We ran DFT-HSE06 on CuAgZn4Al2Se8 (space group Cm) and found that its average nearest-neighbor distance around Ag (CN = 4) is 2.585 angstrom and its average nearest-neighbor distance around Cu (CN = 4) is 2.443 angstrom.

When Li3Ag2O4 (space group C2/m) is calculated with DFT-PBEsol, the average nearest-neighbor distance around Ag (CN = 4) is 2.069 angstrom.

We ran DFT-PBEsol on LiAg3Hg2Si2Se8 (space group P1) and found that its average nearest-neighbor distance around Ag (CN = 4) is 2.602 angstrom.